DFT results

The reaction [C11H19O2]* + Ru(EtCp)2 → EtCp* + [C11H19O2]Ru(EtCp) (Ru(EtCp)2 = bis(ethylcyclopentadienyl)ruthenium) at a full inhibitor layer of 2,2,6,6-tetramethyl-3,5-heptanedione (enol) (bound by Hthd + NH2* → C11H19O2* + NH3; 1.7 per nm²), less one molecule per cell, on amorphous Si3N4 film surface with NH2 and NH site densities of 4.3 and 4.3 nm⁻², respectively (supercell area of 1.16 nm²) was studied in optB88-vdW//r²SCAN+rVV10 (remark: not checked against measurements; crowded by its periodic images; from a constrained structure, not a true saddle; its edge-sharing tetrahedra may be unusually reactive; one patch of a glass that a learned potential made; the reference layer relaxed to a lower form; the slab has a lower form), where its activation barrier (from the adsorbed state) equals 7.28 eV.

Within ωB97M-V//ωB97X-D3(BJ), the reaction TaFCl⁺(g) → TaCl(g) + F⁺(g) (remark: not checked against measurements; includes a large, rough spin-orbit shift; a ground state's spin is unsure) is found to have a dissociation energy at 0 K of 16.03 eV.

An O atom (in C3H6O; bonded to C, and to Si of the surface) of reacted acetone (inserted into a surface Si-O bond) on amorphous SiO2 after drying, with 1.4 free OH/nm² and exposed, strained Si centers (θ = 0.69 nm⁻²) was studied in HSE06 ΔSCF on r²SCAN+rVV10 geometries (remark: its lab check passed, but had no case like this; one small patch, and a learned potential made the glass; the surface is metastable, as it has a lower form; other products may be lower), where its core-level O 1s binding energy (from the vacuum level of the adsorbate-free surface, calibrated to one measured line) equals 537.92 eV and its core-level O 1s binding-energy shift (relative to the substrate's own line) equals -0.24 eV.

Within r²SCAN-D4//ωB97X-D3(BJ), electron-impact dissociative attachment of ReF5 gas forming ReF4 and F⁻ (remark: not checked against measurements) is found to have a thermochemical threshold energy at 0 K of 0.97 eV.